Computed values

Within DD-PBE0 on HSE06 geometries, a Sc-on-Zr substitution adjacent to a Cl-on-O substitution in monoclinic O₂Zr (P2₁/c, No. 14) (charge +1, spin 1/2, on the O site with 3 Zr at a mean 2.09 Å, about C1 symmetry, nucleus: Zr with 7 O at 2.04 to 2.27 Å, 2.18 Å from the atom with the most spin) (remark: this charge is never the stable one; the isotropic part is numerically unsure by about 3 MHz; the isotropic part lacks core polarization) is found to have an isotropic component of the ⁹¹Zr hyperfine tensor of 8.12 MHz.
gaseous AlBr3 (name: aluminium tribromide) was studied in binary-encounter-Bethe (BEB) theory on G0W0 levels//ωB97X-D3(BJ) (remark: not checked against measurements), where its σ_ion (total, electron impact, 12 eV) equals 0.370 Å², its σ_ion (total, electron impact, 15 eV) equals 2.97 Å², its σ_ion (total, electron impact, 20 eV) equals 7.09 Å², its σ_ion (total, electron impact, 30 eV) equals 11.9 Å², its σ_ion (total, electron impact, 50 eV) equals 14.9 Å² and its σ_ion (total, electron impact, 70 eV) equals 15.0 Å².